First-principles data

1. P63/mmc CrSb(0001) on Cmc21 Ag5SbS4(110): r2SCAN+rVV10 with HSE06 band edges (remark: this method failed a lab check: a barrier's change between two metals on one substrate) electron barrier 0.865 eV, hole barrier 0.615 eV
2. Ti8ON7 (space group Fm-3m): r²SCAN density 5.41 g/cm³, energy above competing phases 2 meV/atom, cohesive energy 6.66 eV/atom, states at Fermi level 0.39 per eV per atom
3. Fm-3m PbS(100) on P63/mmc MoSe2(0001): r2SCAN+rVV10 work of separation 0.423 J/m², shortest distance across 3.56 Å, interface dipole -0.178 eV
4. BiAlO3(11-20) covered by copper(110): r2SCAN+rVV10 shortest distance across 1.91 Å
5. AgScO2(0001) covered by Ga2AsP(100) [zincblende (110)], lattice match 3: r2SCAN+rVV10 work of separation 1.61 J/m², shortest distance across 1.92 Å, interface dipole 1.91 eV
6. InxGa1−xAs (x = 0.25)/GaAs1−xSbx (x = 0.25) heterojunction, (001) orientation, at the in-plane lattice constant of GaAs: HSE06 with spin–orbit coupling electron barrier from the first layer into the second 0.262 eV, hole barrier from the first layer into the second -0.271 eV, theoretical first layer's gap 0.950 eV, theoretical second layer's gap 0.941 eV
7. hafnium nitride bromide/zirconium nitride chloride vdW heterojunction: r2SCAN+rVV10 with HSE06 band edges electron barrier from the lower sheet into the upper 0.524 eV
8. calcium fluoride (110)/cubic zinc sulfide (110) heterojunction: r2SCAN+rVV10 with HSE06 band edges valence offset (film less substrate) -4.32 eV, conduction offset (film less substrate) 1.77 eV
9. Fm-3m Au(100) on Fm-3m LuN(100): r2SCAN+rVV10 with HSE06 band edges (remark: this method failed a lab check: a barrier's change between two metals on one substrate) electron barrier 0.485 eV, hole barrier 0.579 eV
10. manganese aluminum (201)/potassium selenide (110) stack, lattice match 2: r2SCAN+rVV10 with HSE06 band edges (remark: this method failed a lab check: a barrier's change between two metals on one substrate) electron barrier 0.226 eV, hole barrier 2.73 eV
11. actinium(111) covered by beryllium(0001): r2SCAN+rVV10 work of separation 2.46 J/m², shortest distance across 2.86 Å, contact potential 2.26 eV
12. ruthenium aluminide (110) on a hafnium oxide (110) (polar orthorhombic hafnia type) substrate: r2SCAN+rVV10 spacing 2.10 Å
13. germanium/ZnxCd1−xS (x = 0.5625) heterojunction, (110) orientation, at the in-plane lattice constant of Zn0.5625Cd0.4375S: HSE06 with spin–orbit coupling (remark: this method failed a lab check: barrier for electrons) electron barrier from the first layer into the second -0.107 eV
14. Ge4As2Te7(0001) covered by scandium niobate (010): r2SCAN+rVV10 work of separation 0.340 J/m², shortest distance across 3.11 Å, interface dipole 0.352 eV
15. Be2Pb2AsP3 (space group C2): an estimate of the branch point (r2SCAN) height of the branch point above the valence-band top -0.12 eV
16. NaErS2(10-14) covered by silver(100), lattice match 2: r2SCAN+rVV10 (remark: this method failed a lab check: work of separation) work of separation 0.786 J/m²
17. P42/mnm MgF2(100) on F-43m BeS(110): r2SCAN+rVV10 with HSE06 band edges valence offset (film less substrate) -5.40 eV, conduction offset (film less substrate) 0.155 eV
18. scandium nitride (100) covered by platinum(100): r2SCAN+rVV10 (remark: this method failed a lab check: work of separation) work of separation 2.89 J/m²
19. cubic lanthanum oxide (110) covered by lanthanum indate (100): r2SCAN+rVV10 work of separation 1.23 J/m², shortest distance across 2.38 Å, interface dipole 1.25 eV
20. cesium chloride (110) covered by ytterbium disilicide (11-21): r2SCAN+rVV10 shortest distance across 2.71 Å, interface dipole 1.11 eV
21. Fm-3m Ag(111) on Immm Na2PtO2(001): r2SCAN+rVV10 shortest distance across 2.58 Å, interface dipole 1.79 eV
22. molybdenum(110) on an antifluorite-type sodium oxide (111) substrate: r2SCAN+rVV10 spacing 3.07 Å
23. lead(001) on a hafnium oxide (101) (tetragonal zirconia type) substrate: r2SCAN+rVV10 with HSE06 band edges electron barrier 2.16 eV
24. hexagonal boron nitride (0001) covered by copper(I) chloride (110): r2SCAN+rVV10 work of separation 0.150 J/m², shortest distance across 2.18 Å, interface dipole 0.749 eV
25. vanadium aluminum carbide (0001)/copper gallium sulfide (110) stack: r2SCAN+rVV10 with HSE06 band edges (remark: this method failed a lab check: a barrier's change between two metals on one substrate) electron barrier 0.749 eV, hole barrier 1.43 eV
26. Pm-3m CuAu3(100) on Fm-3m MnSe(100): r2SCAN+rVV10 (remark: this method failed a lab check: work of separation) work of separation 1.33 J/m²
27. aluminum tantalate (001) covered by lanthanum monoselenide (100): r2SCAN+rVV10 (remark: this method failed a lab check: work of separation) work of separation 1.22 J/m²
28. RuTa/a-ZrO2 gate stack: r²SCAN (remark: a learned potential made the glass) work function of the parted electrode 4.14 eV, unrelaxed work of separation 3.33 J/m²
29. cadmium telluride (110) covered by SrNbO3(100): r2SCAN+rVV10 (remark: this method failed a lab check: work of separation) work of separation 0.881 J/m²
30. In0.375Al0.375Ga0.25Sb/In0.5625Al0.25Ga0.1875Sb on In0.1875Ga0.8125Sb(001): HSE06 with spin–orbit coupling electron barrier from the first layer into the second -0.138 eV, hole barrier from the first layer into the second -0.0952 eV, theoretical first layer's gap 0.849 eV, theoretical second layer's gap 0.616 eV
31. Hf3Sc/a-HfO2 gate stack: r²SCAN (remark: a learned potential made the glass; this method failed a lab check: effective work function on HfO₂) effective work function 3.48 eV
32. La4Al6O15 (space group C2/c): r²SCAN strain at the best simple match to 4H-SiC(0001) 23.2 %